DFT results

Task: estimate the RPBE//rev-vdW-DF2 result for Al(C2H5)3(a) → Al(C2H5)2(a) + C2H5(a), CoAl(110), Al/Co termination (remark: this method puts whole depositions too far uphill).
Answer: ΔE_rxn (species adsorbed separately) -0.45 eV

Task: estimate the RPBE//rev-vdW-DF2 result for H atom transfer from adsorbed HCN to the Si-terminated NiSi2(111) surface, leaving CN* (remark: not checked against measurements).
Answer: ΔE_rxn (species adsorbed separately) -0.26 eV

Q: What does optB88-vdW//r²SCAN+rVV10 give for the reaction PCl3 → PCl2(HO)* + Cl* (in which its P-Cl bond parts, with what it took from the surface in brackets) on amorphous Al2O3 with 7.2 OH/nm² (1.11 nm² cell) (remark: not checked against measurements; a product has no bond to the surface, and might desorb; one patch of a glass that a learned potential made; the slab has a lower form)?
A: The ΔEr for forming the adsorbed products from the non-interacting reactants, with the surface annealed is -1.40 eV.

Task: estimate the optB88-vdW//r²SCAN+rVV10 result for the reaction MoOCl4 → MoOCl3* + Cl* on Mo(110) (clean surface) (1.12 nm² cell) (remark: not checked against measurements).
Answer: ΔE_rxn (separated reactants → adsorbed products) -6.42 eV

Task: estimate the RPBE//rev-vdW-DF2 result for the surface reaction ScBr* → Sc* + Br* on the Al/Sc-terminated Al3Sc(111) surface (remark: this method puts whole depositions too far uphill).
Answer: ΔE_rxn (species adsorbed separately) 1.00 eV

Task: estimate the RPBE//rev-vdW-DF2 result for SiHCl2* → SiCl2* + H* on W(110) (remark: not checked against measurements).
Answer: ΔE_rxn (species adsorbed separately) 0.01 eV

Task: estimate the r²SCAN+rVV10//rev-vdW-DF2 result for the reaction Ru(cymene)(tmm)* → Ru(CH2C(CH)CH2)(cymene)* + H* on Ru(0001) (cymene: p-cymene, tmm: trimethylenemethane) (remark: this method puts whole depositions too far uphill).
Answer: ΔE_rxn (species adsorbed separately) -3.00 eV

Q: What does optB88-vdW//rev-vdW-DF2 give for the reaction AlH3* → AlH2* + H* on Rh(111) (remark: this method puts whole depositions too far uphill; a bond is so stretched that an adsorbate may be little more than its pieces)?
A: The ΔE_rxn (species adsorbed separately) is -0.04 eV.

Q: What does r²SCAN+rVV10//rev-vdW-DF2 give for Cl atom transfer from adsorbed SiClF3 to the Si-terminated Mo5Si3(110) surface, leaving SiF3* (remark: not checked against measurements)?
A: The ΔE_rxn (species adsorbed separately) is -1.40 eV.

Q: What does RPBE//rev-vdW-DF2 give for the reaction Al(CH3)2Cl2* → Al(CH3)Cl2* + CH3* on Al-terminated Al3Ti(110) (remark: this method puts whole depositions too far uphill)?
A: The ΔE_rxn (species adsorbed separately) is -0.16 eV.

Task: estimate the HSE06-D3(BJ)//r²SCAN+rVV10 result for the etch step *Ga + *OH + HBr(g) → *Ga-Br + H2O(g) (HBr turning OH into H2O) on GaN(10-10), with one OH on each top Ga and one H on each top N (0.99 nm² cell) (remark: not checked against measurements).
Answer: energy of the separated products relative to the separated reactants -0.86 eV, ΔE_rxn from isolated reactants to adsorbed products (before desorption) -1.52 eV and desorption energy of the gas-phase product 0.66 eV

Task: estimate the HSE06-D3(BJ)//r²SCAN+rVV10 result for the reaction O-H* + O-Hf(NEtMe)3* → (O)2Hf(NEtMe)2* + HNEtMe (later ligand exchange; following O-H* + Hf(NEtMe)4 → O-Hf(NEtMe)3* + HNEtMe; the grafted Hf is bonded to two O and one OH of the surface) on hydroxylated m-ZrO2(001) (7.5 bridging OH nm⁻²) (1.07 nm² cell) (remark: not checked against measurements).
Answer: reaction energy including product desorption 0.39 eV, reaction energy to separated products at the most favorable site found 0.31 eV, ΔE(ads. products), pre-desorption reaction energy -0.93 eV and E_des of the gaseous product 1.32 eV

Q: What does rev-vdW-DF2//r²SCAN+rVV10 give for the reaction GeCl4 → GeCl3* + Cl* (opening one of the surface's Si-Si bonds) on Si(100)-2×1:H, with a single H on every dimer atom (1.18 nm² cell) (remark: not checked against measurements)?
A: The ΔE_rxn (separated reactants → adsorbed products) is -0.90 eV.

Task: estimate the optB88-vdW//r²SCAN+rVV10 result for the reaction Ru(EtCp)(dmpd) → C14H19Ru* + H* (by C-H scission; Ru(EtCp)(dmpd) = (2,4-dimethylpentadienyl)(ethylcyclopentadienyl)ruthenium) on Cu2O(100) surface bearing 5.6 bridging OH groups per nm², representing the native oxide of copper (1.43 nm² cell) (remark: not checked against measurements).
Answer: ΔE_rxn (separated reactants → adsorbed products) 0.03 eV

Q: What does optB88-vdW//rev-vdW-DF2 give for *SiH3SiH2 → *SiH3 + *SiH2 on the Si-terminated (111) facet of CoSi2 (remark: not checked against measurements; a bond is so stretched that an adsorbate may be little more than its pieces)?
A: The ΔE_rxn (species adsorbed separately) is -0.44 eV.

Q: What does optB88-vdW//rev-vdW-DF2 give for Ti(NH)I3(a) → TiI3(a) + NH(a), TiN(100), N/Ti termination (remark: this method puts whole depositions too far uphill)?
A: The ΔE_rxn (species adsorbed separately) is 1.94 eV.

Q: What does rev-vdW-DF2 give for the reaction cyclo[CH(SiCl2)CHCHCHCH]* → (Cp)* + SiCl2* on Si-terminated NbSi2(10-12) (remark: not checked against measurements)?
A: The ΔE_rxn (species adsorbed separately) is 0.29 eV.

Q: What does r²SCAN+rVV10//rev-vdW-DF2 give for the reaction SiH2I* → SiHI* + H* on Si-terminated C54-TiSi2(111) (remark: not checked against measurements)?
A: The ΔE_rxn (species adsorbed separately) is -0.24 eV.

Q: What does r²SCAN+rVV10//rev-vdW-DF2 give for NH3(ads) → NH2(ads) + H(ads) on NiSi(111) with mixed Ni/Si termination (remark: not checked against measurements)?
A: The ΔE_rxn (species adsorbed separately) is -0.56 eV.

Q: What does ωB97M-V//r²SCAN+rVV10 give for the reaction O-[C3H9Si]* + Hf(OiPr)4 → O-Hf(OiPr)3* + [C3H9Si]OiPr (Hf(OiPr)4 = tetraisopropoxohafnium) at a full inhibitor layer of (dimethylamino)trimethylsilane (bound by SiMe3(NMe2) + H* → SiC3H9* + C2H7N; 2.8 per nm²) on amorphous SiO2 with 4.1 OH/nm² (1.45 nm² cell) (remark: not checked against measurements; one patch of a glass that a learned potential made; the slab has a lower form)?
A: The ΔE_rxn (separated reactants → adsorbed products) is -0.89 eV.

Q: What does RPBE//rev-vdW-DF2 give for the dissociation step *CH3N(CH2)CH2C(CH2)O → *CH2C(CH2)O + *CH3NCH2 on the (111) facet of Cu (remark: not checked against measurements)?
A: The ΔE_rxn (species adsorbed separately) is -0.28 eV.

Task: estimate the rev-vdW-DF2//r²SCAN+rVV10 result for the reaction O-H* + Mo(NtBu)2(NMe2)2 → O-Mo(NtBu)2(NMe2)* + HNMe2 (Mo(NtBu)2(NMe2)2 = bis(tert-butylimido)bis(dimethylamido)molybdenum) on amorphous WO3 with 4.1 OH per nm² (a model of tungsten's native oxide) (1.46 nm² cell) (remark: not checked against measurements; one patch of a glass that a learned potential made; other bonds change too; the product isn't quite the equation's).
Answer: energy of the separated products relative to the separated reactants -1.42 eV

Task: estimate the r²SCAN+rVV10//rev-vdW-DF2 result for the reaction CHCHCHCHCHCHCCH* → CHCHCHCHCCH* + C2H2* on Al-terminated θ-CuAl2(001) (remark: not checked against measurements).
Answer: ΔE_rxn (species adsorbed separately) -0.22 eV

Q: What does optB88-vdW//rev-vdW-DF2 give for MoO(OH)_ads → MoO_ads + OH_ads on Mo2N(001) (β phase, Mo/N surface termination) (remark: this method puts whole depositions too far uphill)?
A: The ΔE_rxn (species adsorbed separately) is 1.33 eV.